We ran r2SCAN+rVV10 on a freestanding Hf0.5Zr0.5O2 membrane with (110) faces and 8 cation layers, derived from the polar oIII polymorph (Pca2_1) (polar axis: c, ordering: alternate Hf/Zr planes, surface substitution: O → 2 Cl, count on each face: 1 per 37 Å² cell) (remark: not checked against measurements) and found that its cation layer 1–2 spacing (surface layer = 1, avg. of both sides) is 1.518 Å, its cation layer 2–3 spacing (surface layer = 1, avg. of both sides) is 2.087 Å, its cation layer 3–4 spacing (surface layer = 1, avg. of both sides) is 1.578 Å and its cation layer 4–5 spacing (surface layer = 1, avg. of both sides) is 2.058 Å.
We ran r2SCAN+rVV10 on a free-standing (100) film of 6 cation layers cut from antipolar orthorhombic (Pbca) HfO2 (indexed on a 10.0 × 5.2 × 5.0 Å cell, 1×2 cell, bare) (remark: not checked against measurements) and found that its cation layer 1–2 spacing (surface layer = 1, avg. of both sides) is 2.325 Å, its cation layer 2–3 spacing (surface layer = 1, avg. of both sides) is 2.707 Å and its cation layer 3–4 spacing (surface layer = 1, avg. of both sides) is 2.297 Å.
When a free-standing (110) film of 8 cation layers cut from polar orthorhombic (Pca21) ZrO2 (polar axis c, with 1 × (O replaced by 2 Cl) on each face per 37 Å² cell) is calculated with r2SCAN+rVV10 (remark: not checked against measurements), the cation layer 1–2 spacing (surface layer = 1, avg. of both sides) is 1.535 Å, the cation layer 2–3 spacing (surface layer = 1, avg. of both sides) is 2.080 Å, the cation layer 3–4 spacing (surface layer = 1, avg. of both sides) is 1.603 Å and the cation layer 4–5 spacing (surface layer = 1, avg. of both sides) is 2.052 Å.